Simulation summary

AgCu3(110) (space group P4/mmm), 5.7 Å slab; r²SCAN (remark: doubtful); density of states within about 0.2 eV of the Fermi level: 0.383 states/eV per atom
Sn2S3Se (space group P-1); rVV10; volume: 25 Å³ per atom
Y8RuCu2 (space group C2/m), (100) surface, 8.1 Å film; HISS; calculated band gap: 0.0 eV
Ta2Nb3VN6 (space group P-6m2), point defect W_Nb (site 2 of 2), 1/12 substitution; r²SCAN; lattice constant a: 2.933 Å; lattice constant c: 16.57 Å; mean distance from the doped site to its 6 nearest neighbours: 2.160 Å; change in volume per atom: -0.259 %
HfZrTa2Si2 (space group I4mm), (100) surface, 9.5 Å film; r²SCAN; work function: 4.0 eV
RuIrO4(110) (space group I4_1md), 6.7 Å slab; r²SCAN; surface energy: 2.2 J/m²
RhF3 (space group Fd-3m), point defect O_F, dopant: O, 8.33%; mTASK; net spin moment of the cell: 1 μB; largest spin moment on one atom: 0.477 μB
VPtSSe3 (space group Cm), two-dimensional crystal, layer number N = 1; r2SCAN+D3(BJ); largest spin moment on one atom: 1.235 μB
Sn2SSe2Te (space group Imm2); MACE-MPA-0 (machine-learned potential) (remark: without LO-TO splitting); highest zone-center phonon frequency: 248 cm⁻¹
Cu5Sb, (010)-cut slab, ca. 8 Å thick, outermost antimony exchanged for arsenic; r²SCAN (remark: doubtful); density of states within about 0.2 eV of the Fermi level: 0.229 states/eV per atom
Hf3TaRu2 (space group P4/mmm), point defect Vac_Ta[0], periodic cell with 24 atoms; vdW-DF2; density of states within about 0.4 eV of the Fermi level: 0.644 states/eV per atom
Ti3AlC (space group Pm-3m); vdW-DF3-opt2; density of states within about 0.4 eV of the Fermi level: 0.687 states/eV per atom
PdNi7Ge4 (space group Pm), Cu substituting for Ni (site 2 of 7), 1 in 14; SOGGA; density of states within about 0.4 eV of the Fermi level: 0.461 states/eV per atom
ThNp3O4Se4 (space group I4mm); GGA-PBEsol; volume: 17 Å³ per atom
Nb6Mo5Ru (space group Immm); r2SCAN+D3(BJ)-ATM; density of states within about 0.4 eV of the Fermi level: 0.574 states/eV per atom
ZrTiAg, (100)-cut slab, ca. 9 Å thick, outermost silver exchanged for copper; GGA-PBEsol; net magnetic moment: 0.2 μB per atom